In3Ga2AlN6 [Cm] (+1% uniaxial strain along [001], other dimensions held) was studied in DFT-LDA, where its m_h* (harmonic average over directions) equals 0.248 m₀.
LuSi₂TaO₈ [I4̄] was studied in GGA-PBE, where its m_h* (harmonic average over directions) equals 1.536 m₀.
Within r²SCAN+D3(BJ), Sc₂MgGeO₆ [P2₁/c] (under 5 GPa) is found to have a m_h* (harmonic average over directions) of 1.266 m₀.
Within GGA-PBE, KNa₂S₃ [Amm2] (uniaxial strain ε = +0.75% along [100]) is found to have a m_h* (harmonic average over directions) of 1.438 m₀, a strain energy of 0.088 meV atom⁻¹ and a uniaxial stress (tension positive) of 0.252 GPa.
Zn₂Hg₂CdS₅ [Imm2] (-0.75% equibiaxial strain in (010)) was studied in mBJ, where its m_h* (harmonic average over directions) equals 0.567 m₀.
Al₃Ga₅S₈ [P3m1] was studied in PBE+D3(BJ), where its m_h* (harmonic average over directions) equals 0.573 m₀.
CdInAlO4 [R3m] (-0.8% biaxial strain in the (11-20) plane) was studied in revPBE+D3 (remark: doubtful), where its m_h* (harmonic average over directions) equals 2.826 m₀.
Al₄PAs₃ [Pmm2] (+1.5% equibiaxial strain in (001)) was studied in GGA-PBE, where its m_h* (harmonic average over directions) equals 0.255 m₀.
Zr₂CaBaO₆ [Amm2] was studied in GGA-PBEsol (remark: doubtful), where its m_h* (harmonic average over directions) equals 1.824 m₀.
Sc₂Cu₂S₃Se [C2] (under 1.5 GPa) was studied in GLLB-SC (remark: doubtful), where its m_h* (harmonic average over directions) equals 2.214 m₀.
SbSBr [Pnma] was studied in DFT-LDA, where its m_h* (harmonic average over directions) equals 0.536 m₀.
Within GGA-PBE, Mg₂GeSiO₆ [R3] is found to have a m_h* (harmonic average over directions) of 2.292 m₀.
Within PBEsol+D3(BJ), MgKP [P4/nmm] is found to have a m_h* (harmonic average over directions) of 0.714 m₀.
Within r²SCAN, NbTaK₂O₆ [Pm] (remark: doubtful) is found to have a m_h* (harmonic average over directions) of 1.524 m₀.
Al₂PbTe₄ [I422] was studied in GGA-PBE (remark: doubtful), where its m_h* (harmonic average over directions) equals 0.455 m₀.
Within rev-vdW-DF2, GeBi₂Te₄ [R3̄m] (+1% equibiaxial strain in (0001)) is found to have a m_h* (harmonic average over directions) of 0.088 m₀.